Calculations on ordered Al0.5Ga0.5As0.5Sb0.5 [Pm] with GGA-PBEsol yield a Ga2AsSb–Al2AsSb mixing energy (P3m1 endmembers as reference) of 4.232 meV/atom.
With DFT-LDA, we obtain for ordered Al0.75Ga0.25As0.5Sb0.5 [P3m1] a Ga2AsSb–Al2AsSb mixing energy (P3m1 endmembers as reference) of 2.948 meV/atom.